Formula, System, Theory, Remark, "Initial-state average ICOHP of the back bonds to Nb left unbroken, for surface Nb that gains 1 added H neighbours [eV]", "Mean ICOHP of the intact Nb–Nb back bonds after modification, for surface Nb bonded to 1 added H [eV]"
"H-covered Nb(110) at a coverage of 3.3 H atoms/nm², starting from the clean surface", 0.92 nm² cell, r²SCAN+rVV10, from a provisional projection, -2.13, -2.03